Calculated properties

Q: What does PBEsol+D3(BJ) give for triclinic Al₂Ga₄P₃As₃ (P1) (-2% uniaxial strain along [010])?
A: The calculated minimum direct band gap is 1.324 eV.

Q: What does HSE06@PBE give for orthorhombic ordered Hf₀.₇₅Zr₀.₂₅O₂ (Pmm2) (+3% biaxial strain in the (010) plane)?
A: The calculated minimum direct band gap is 6.387 eV.

Q: What does HSE06@PBE give for a sheet of Sn2Ge2Se5S3?
A: The calculated minimum direct band gap is 1.022 eV.

Task: estimate the PBE0@PBE result for monoclinic Ga₂AsN (Cm).
Answer: calculated minimum direct band gap 1.835 eV

Task: estimate the LAK result for rocksalt InN.
Answer: calculated minimum direct band gap 1.278 eV
In experiments on InN (wurtzite, P63mc), the band gap is 0.7 eV (298 K, approximate).

Q: What does LDA give for AlBN2 (P3m1) (-0.8% biaxial strain in the (0001) plane)?
A: The calculated minimum direct band gap is 5.157 eV.

Task: estimate the WC result for rhombohedral CsICl₂ (R3̄m) (+1.5% shear strain between [0001] and [1-100]).
Answer: calculated minimum direct band gap 2.477 eV

Task: estimate the PBEsol result for rhombohedral ordered Cd₀.₅Zn₀.₅S (R3̄m) (remark: doubtful: the gap is so narrow that the bands may be crossed or inverted).
Answer: calculated minimum direct band gap 0.080 eV